Calculated properties

With DFT-PBEsol, we obtain for a neutral N vacancy in Li7AuN2 [Cmmm] (40-atom cell, from the pure elements) (remark: doubtful) an E_form of 1.27 eV.
Calculations on neutral Si on the Ge site in SrRhGe2Si [No. 107] (pure-element reservoirs, 25-atom supercell) with hybrid DFT (HSE06) (remark: doubtful: it includes the strain energy of another functional's geometry) yield an E_form of 0.01 eV.
With DFT-PBEsol, we obtain for a neutral O vacancy (site 1 of 2) in LuH2O2Cl [P21/m] (24-atom cell, from the pure elements) an E_form of 4.29 eV.
With hybrid DFT (HSE06), we obtain for a neutral Ti vacancy defect (site 3 of 3) in ZrTi2N3 [No. 164] (pure-element reservoirs, 48-atom supercell) (remark: doubtful: it includes the strain energy of another functional's geometry) an E_form of 3.56 eV.
With hybrid DFT (HSE06), we obtain for a neutral interstitial O atom in Rb2LiAlH6 [No. 164] (pure-element reservoirs, 60-atom supercell) an E_form of -3.66 eV.
Calculations on a neutral S vacancy defect (site 4 of 6) in NbW3S6Te2 [No. 8] (pure-element reservoirs, 24-atom supercell) with MS0 (remark: doubtful: it includes the strain energy of another functional's geometry) yield an E_form of 3.52 eV.
Calculations on neutral Sn on the Ir site (site 1 of 3) in La2Ir4Sn3Ge [No. 115] (pure-element reservoirs, 30-atom supercell) with DFT-PBEsol yield an E_form of 0.92 eV.
With PET-OMat-S (machine-learned potential), we obtain for a neutral Pd vacancy defect (11-fold site) in Pd5CuAs [No. 123] (pure-element reservoirs, 28-atom supercell) an E_form of 1.06 eV.
Calculations on a neutral interstitial N atom in Sr5Cu2O8 [No. 139] (pure-element reservoirs, 45-atom supercell) with vdW-DF-cx (remark: doubtful: it includes the strain energy of another functional's geometry) yield an E_form of 2.70 eV.
Calculations on a neutral K vacancy defect (12-fold site) in K3NiO2 [No. 136] (pure-element reservoirs, 24-atom supercell) with hybrid DFT (HSE06) (remark: doubtful: it includes the strain energy of another functional's geometry) yield an E_form of 0.63 eV.
With SCAN, we obtain for a neutral Pb vacancy (site 3 of 4) in Pb4Cd3SnSe8 [Pm] (32-atom cell, from the pure elements) (remark: doubtful: it includes the strain energy of another functional's geometry) an E_form of 1.89 eV.
Calculations on a neutral Ti vacancy (site 3 of 3) in Ti5MoZn4 [P4/mmm] (40-atom cell, from the pure elements) with hybrid DFT (HSE06) (remark: doubtful: it includes the strain energy of another functional's geometry) yield an E_form of 3.57 eV.
With SevenNet-l3i5 (machine-learned potential), we obtain for a neutral interstitial H atom in Hf8Ga2C3N3 [No. 164] (pure-element reservoirs, 48-atom supercell) an E_form of 0.23 eV.
With r2SCAN+SOC, we obtain for a neutral Rh vacancy in Zr2RhPt3Si4 [P-4m2] (40-atom cell, from the pure elements) (remark: doubtful: it includes the strain energy of another functional's geometry) an E_form of 2.36 eV.
With optPBE-vdW, we obtain for a neutral Te vacancy (site 2 of 3) in Sb3AsTe3 [C2/m] (42-atom cell, from the pure elements) (remark: doubtful: it includes the strain energy of another functional's geometry) an E_form of 1.37 eV.
Calculations on a neutral As vacancy defect in SrRh6SiAs3 [No. 187] (pure-element reservoirs, 33-atom supercell) with DFT (r2SCAN) yield an E_form of 2.69 eV.